First-principles data

trigonal SiGe (P3m1) by DFT-r2SCAN -> theoretical largest gap near EF 0.570 eV, theoretical highest occupied to lowest unoccupied eigenvalue gap 0.570 eV [experiment: Si0.5Ge0.5 (alloy, amorphous): optical gap 1.45 eV (film, hydrogenated a-Si,Ge:H, about 50 at.% Ge, glow discharge, Tauc plot)]
monoclinic Fe4Ni3PdB8 (Cm) by DFT-PBE -> ρ 7.465 g/cm^3, average distance from each atom to its closest neighbor 1.964 Å, unit-cell parameter a 7.993 Å, unit-cell edge length b 6.193 Å, c-axis lattice parameter 5.325 Å, conventional-cell β 90.89 deg
L12 Ni3Pt (Pm-3m), (111) surface, 4.2 Å film by revPBE -> density of states N(E) averaged over approximately EF ± 0.2 eV 1.771 states/eV per atom, spin polarization P close to the Fermi level -78.10 %, largest on-site spin moment 0.801 μB
rhombohedral TiTaCN (R3m), neutral vacancy on the nitrogen sublattice, 28-atom host supercell by DFT-r2SCAN -> density of states N(E) averaged over approximately EF ± 0.4 eV 0.353 states/eV per atom
cubic PdCd3(111) (Pm-3m), film 4.8 angstroms in thickness by MACE-MPA-0 (machine-learned potential) -> E_surf 0.52 J/m^2
ZrPtSi2 (Pmn21), (100) surface, 8.1 Å film by DFT (LDA) -> E_surf 1.46 J/m^2
AgAu3Hg4Te4I4 (Pm) by DFT-r2SCAN (remark: doubtful: it includes the strain energy of another functional's geometry) -> mixing energy relative to AgHgTeI and AuHgTeI in the Pmma structure 5.544 meV per atom
open-framework Si (Si24) (Cmcm), (001)-oriented surface, 6.4 Å thick hydrogen-passivated film by HSE06@PBE -> ionization energy 4.89 eV
Ge8S2Te5Se, sheet by DFT (LDA) (remark: doubtful) -> ionization energy 4.25 eV
monoclinic Ni2GeSi(010) (P21/m), film 5.1 angstroms in thickness by DFT-PBE -> work function φ 4.52 eV
trigonal ZrSeTe (P-3m1), 2D form, thickness 1 layer by PET-OMAD-S (machine-learned potential) (remark: doubtful: it includes the strain energy of another functional's geometry) -> ΔEf -1.10 eV atom⁻¹
orthorhombic InGaSb2(100) (Pmn21), film 4.5 angstroms in thickness by DFT-PBE -> theoretical VBM–CBM gap 1.03 eV [experiment: bulk Ga0.5In0.5Sb (alloy, F-43m): band gap 0.34 eV]